First-principles data

HSE06 gives a neutral Co-on-Ti antisite (12-fold site) in Ti2NbCo3 (Imma) (24-atom cell) a DOS within ~0.4 eV of EF of 0.393 states/eV per atom, a spin polarisation near the Fermi level of 27.35 %, a net magnetic moment of the simulation cell (spin only) of 16.54 μ_B and a maximum local spin moment of 2.122 μ_B. LDA gives Cd(Ta) in cubic Laves phase TaCr2 (substituted fraction x = 1/8) a DOS within ~0.4 eV of EF of 0.873 states/eV per atom. PBEsol gives V2GaC (P63/mmc) a DOS within ~0.4 eV of EF of 0.559 states/eV per atom. r2SCAN+SOC predicts that monoclinic Ag5Al3 (C2/m, No. 12) has a DOS within ~0.4 eV of EF of 0.234 states/eV per atom. PBEsol gives Au(Ru) (site 5 of 11) in trigonal Ru11Rh3 (P3m1, No. 156) (9.09% Au substitution) a DOS within ~0.4 eV of EF of 0.950 states/eV per atom. vdW-DF-C09 gives Ga(Al) (next to 2 Al and 6 Au) in monoclinic La2Au7Al3 (P2/m, No. 10) (substituted fraction x = 1/6) a DOS within ~0.4 eV of EF of 0.454 states/eV per atom. HSE06 predicts that neutral Cu(Y) (18-fold site) in orthorhombic Y2Pt5Cu5 (Pmmm, No. 47) (24 atoms/cell) has a DOS within ~0.4 eV of EF of 0.298 states/eV per atom. AM05+U predicts that tetragonal LaNiSiN (P4/nmm, No. 129) has a DOS within ~0.4 eV of EF of 0.435 states/eV per atom.